HSE06 predicts that KScGeO₄ (space group Pnma) has a computed band gap of 5.47 eV.
r2SCAN predicts that tetragonal BaMoO₄ has a depth of the self-trapped hole's level of 2.11 eV and a hole self-trapping energy of 0.67 eV.